DFT results

amorphous In-Ga-Zn oxide (In:Ga:Zn = 5:1:6), Zn atom (bonded to 4 O; 3.97 Å from the defect) at an O vacancy with one H 3.7 Å away (charge -1; as H on metal; the missing O was bonded to 2 In and 2 Zn; the metals nearest to the vacant site are Zn at 1.8 Å, In at 2.0 Å, Zn at 2.3 Å, In at 2.7 Å and In at 3.4 Å) by LAK on r2SCAN geometries (remark: such values missed their lab check; a learned potential made the glass; it may ionize in a larger cell; metals trap two of the electrons, and in HSE06 such forms are almost never as stable as charge +1) => nuclear quadrupole coupling constant C_Q of ⁶⁷Zn -22.9 MHz
pristine Rh(111), ordered monolayer of the amine C10H6F17N (R-NH2 → RNH2*, R = 1H,1H,2H,2H-perfluorodecyl), 2.68 molecules/nm², 1 per cell by rev-vdW-DF2 (remark: this kind of calculation missed its lab check; such tilts were far too large) => chain tilt θ_t away from the perpendicular to the surface 50 degrees
amorphous InGaZnO4 with 6.9 OH per nm², band of the antisymmetric Zn-O stretch of O bonded to Hf and two Zn (one mode per cell) at the reacting site before the step O-HfCl3* + H2O → O-HfCl2(OH)* + HCl (earlier: HfCl4 binds at O-H and loses Cl as HCl), 1.2 nm² cell by DFT-PBEsol (remark: one small patch, and a learned potential made the glass; other bonds also changed, which the equation doesn't show) => mean bond distance of the stretching bonds 1.965 angstrom
non-crystalline In–Ga–Zn oxide with [In]:[Ga]:[Zn] = 1:2:1, In atom (bonded to 6 O; 2.64 Å from the defect) at an O vacancy holding two H (charge +2; as one H on metal and a hydroxyl; the missing O was bonded to 1 In, 1 Ga and 1 Zn; nearest metals Zn at 1.9 Å, Ga at 2.1 Å, In at 2.9 Å, Ga at 3.3 Å and Ga at 3.3 Å) by DFT (r2SCAN) (remark: not checked against measurements; a learned potential made the glass; without the cell's charged background, about 0.2 eV higher per unit of positive charge; with the core hole its sign may differ) => In 1s XPS binding energy shift (initial-state approximation) referenced to the mean of all In sites in the defect-free film -0.15 eV, In 1s binding energy shift in the initial-state approximation, relative to the same atom without the defect -0.25 eV
indium gallium oxide (amorphous, 1 In per 2 Ga), Ga atom (bonded to 4 O; 2.81 Å from the defect) at an O vacancy (charge +2; the missing O was bonded to 2 In and 1 Ga; nearest metals In at 2.2 Å, In at 2.3 Å, Ga at 2.8 Å, Ga at 3.3 Å and Ga at 3.5 Å) by LAK on r2SCAN geometries (remark: such values missed their lab check; a learned potential made the glass; includes a lasting rearrangement of the glass) => ⁷¹Ga NMR quadrupolar coupling parameter C_Q 29.8 MHz
4H-carborundum, vacancy-P pair (V_Si–P_Si), hk configuration on the Si sublattice, M = 3 μB (q = 0) and 2 μB (q = -1), metastable geometry in the 0 charge state by DFT (r2SCAN) (remark: such barriers missed their lab check, and real ones can be far lower) => ΔE_b for e⁻ capture (Marcus), initial charge state 0 0.98 eV, classical barrier to hole trapping by the defect in charge state -1, from configuration-coordinate curves 1.18 eV, E_b (Marcus), hole capture, q = -1 1.04 eV
diffusion of the pair of substitutional Sn and a vacancy on Cu sites along the (211) twin boundary in θ-CuAl2 by DFT-PBEsol (remark: not checked against measurements; the defect's lowest form includes an antisite, and might come apart) => energy change on moving the defect from bulk CuAl2 to the boundary (negative if energetically favourable) -0.61 eV
decomposition of SiI3* into SiI2* and I* over the Mo/Si-terminated (110) facet of MoSi2 in its tetragonal phase by harmonic transition-state theory on rev-vdW-DF2 (remark: this method missed its lab check on barriers) => log₁₀ of the forward rate constant k_f (s⁻¹) at 200 °C 10.0, log₁₀ of the forward rate constant k_f (s⁻¹) at 300 °C 10.5, log₁₀ of the forward rate constant k_f (s⁻¹) at 400 °C 10.9, lg(k_rev/s⁻¹) at 300 °C, site-normalised, unit coverages 7.8